First-principles data

According to r²SCAN + SOC, hole carriers in CsTcO4 in Pnma (remark: The holes are so heavy that they may hop rather than move in bands, which the calculation assumes) has a highest power factor over relaxation time (300 K) of 6.4 ×10¹⁰ W/(m K² s), a highest power factor over relaxation time (600 K) of 6.4 ×10¹⁰ W/(m K² s) and a highest power factor over relaxation time (900 K) of 6.0 ×10¹⁰ W/(m K² s).
According to r²SCAN+U, Na4Mn2O5 in Fddd has a vibrational free energy (50 K) of 59 meV/atom, a vibrational free energy (100 K) of 58 meV/atom, a vibrational free energy (200 K) of 50 meV/atom, a vibrational free energy (298 K) of 34 meV/atom, a vibrational free energy (600 K) of -54 meV/atom and a vibrational free energy (1000 K) of -226 meV/atom.
At the DFT-r2SCAN level, Na4B2O5 in C2/c shows a static dielectric constant of 6.1.
According to r²SCAN+U, HoFeO3 in Pnma has a highest phonon frequency of 655 cm-1, a mean phonon frequency of 332 cm-1, a Debye temperature of the mean phonon frequency of 636 K, a widest phonon gap of 27 cm-1, a zero point energy of 61.7 meV/atom and an isochoric specific heat at 298 K of 0.367 J/(g K).